compound & space group & theory & remark & result \\
\hline
ZnAlAsSe & R3m & DFT-HSE06 & - & hole Fermi surface complexity factor (HSE06) 1.1; minimum effective mass of holes over all directions at the HSE06 level 0.38 mₑ; HSE06-calculated hole mass m_h along the highest-mass direction 1.53 mₑ; smallest HSE06-calculated vertical energy distance from the hole band to the next band near the VB edge 0.08 eV; assured HSE06 complexity factor for holes 1.1; assured hole density-of-states effective mass (HSE06) 0.53 mₑ \\
AgGa3P2Se2 & P-4m2 & DFT-HSE06 & - & hole Fermi surface complexity factor (HSE06) 1.1; minimum effective mass of holes over all directions at the HSE06 level 0.68 mₑ; HSE06-calculated hole mass m_h along the highest-mass direction 0.99 mₑ; smallest HSE06-calculated vertical energy distance from the hole band to the next band near the VB edge 0.05 eV; assured HSE06 complexity factor for holes 1.1; assured hole density-of-states effective mass (HSE06) 0.80 mₑ \\
LaMgO₆RuSr & Pc & DFT-HSE06 & without spin-orbit coupling & hole Fermi surface complexity factor (HSE06) 1.8; minimum effective mass of holes over all directions at the HSE06 level 2.28 mₑ; smallest HSE06-calculated vertical energy distance from the hole band to the next band near the VB edge 0.11 eV; assured HSE06 complexity factor for holes 1.7; assured hole density-of-states effective mass (HSE06) 4.20 mₑ \\
orthorhombic dicalcium germanide & - & DFT-HSE06 & - & hole Fermi surface complexity factor (HSE06) 2.4; minimum effective mass of holes over all directions at the HSE06 level 0.15 mₑ; HSE06-calculated hole mass m_h along the highest-mass direction 1.84 mₑ; smallest HSE06-calculated vertical energy distance from the hole band to the next band near the VB edge 0.47 eV; assured HSE06 complexity factor for holes 2.4; assured hole density-of-states effective mass (HSE06) 0.68 mₑ \\
CaCdO2 & R-3m & DFT-HSE06 & - & hole Fermi surface complexity factor (HSE06) 3.6; minimum effective mass of holes over all directions at the HSE06 level 0.84 mₑ; HSE06-calculated hole mass m_h along the highest-mass direction 1.61 mₑ; smallest HSE06-calculated vertical energy distance from the hole band to the next band near the VB edge 0.00 eV; assured HSE06 complexity factor for holes 3.6; assured hole density-of-states effective mass (HSE06) 2.37 mₑ \\
CuLaSTe & P2₁/c & DFT-HSE06 & - & hole Fermi surface complexity factor (HSE06) 0.8; minimum effective mass of holes over all directions at the HSE06 level 0.36 mₑ; HSE06-calculated hole mass m_h along the highest-mass direction 0.68 mₑ; smallest HSE06-calculated vertical energy distance from the hole band to the next band near the VB edge 0.16 eV; assured HSE06 complexity factor for holes 0.8; assured hole density-of-states effective mass (HSE06) 0.39 mₑ \\